Computed values

RPBE//r2SCAN+rVV10 predicts that the reaction F* + SiF3* → SiF4 (ligand's removal by a reducing agent's fragment; following SiF4 → SiF3* + F*; the grafted Si is bonded to three Mo of the surface) on clean (110) surface of Mo (in-plane supercell area 1.12 nm²) (remark: not checked against measurements) has an energy change of reaction, final state = separated products of 0.34 eV, an energy of reaction to the adsorbed products (desorption not included) of 0.60 eV and a ΔE_des of the gaseous product of -0.26 eV.